PBE gives sphalerite zinc selenide (P = 3 GPa) an incompressibility of 71 GPa. As measured, ZnSe (F-43m) at ambient pressure has a bulk modulus of 64 GPa.
PBE gives lanthanum scandate [P-6m2] a hole eff. mass (directional harmonic avg.) of 1.542 m₀, a Hill shear modulus of 32.22 GPa, an aggregate Young's modulus Y (VRH) of 87.98 GPa, a C11 of 151.0 GPa and a C12 of 96.90 GPa.